Calculated properties

Cu3F12NpRb2 [C2] was studied in r2SCAN+rVV10, where its calculated band gap in the presence of spin-orbit coupling equals 0.65 eV.
Within r2SCAN, Na2PaNpN4 [P2/m] is found to have a calculated band gap in the presence of spin-orbit coupling of 0.77 eV.
Within r2SCAN+U+rVV10, Br6MnNpTl [P-31c] is found to have a calculated band gap in the presence of spin-orbit coupling of 1.80 eV.
Within r2SCAN, Ag3F7Ir [Cm] is found to have a calculated band gap in the presence of spin-orbit coupling of 0.48 eV.
Li2LaPuF8 [I-4] was studied in r2SCAN, where its calculated band gap in the presence of spin-orbit coupling equals 0.85 eV.
Tl2AcPuS4 [P2/m] was studied in r2SCAN+rVV10, where its calculated band gap in the presence of spin-orbit coupling equals 0.68 eV.
Within r2SCAN+rVV10, NpPuRb2Se4 [P2/m] is found to have a calculated band gap in the presence of spin-orbit coupling of 0.29 eV.
Ba2IrO6Rh [C2/m] was studied in r2SCAN, where its calculated band gap in the presence of spin-orbit coupling equals 0.14 eV.